Formula, Space group, Method, Result
In2GaAlO6, R3, PBE+D3(BJ), volume 11 Å³/atom
AgLiClBr, P3m1, PBE, lattice constant a 4.184 Å; lattice constant c 6.973 Å; density 3.615 g/cm³; mean distance to the nearest neighbour 2.532 Å; shortest distance from Li to its first shell of neighbours 2.487 Å; longest distance from Li to its first shell of neighbours 2.581 Å